Computed values

According to SCAN0, Ag2C2N2SeS (space group Pm, #6) has a computed band gap of 3.94 eV.
According to DFT-PBEsol, HfWCSi (space group R3m, #160) (at 20 GPa) has a volume of 12.9 Å³ per atom.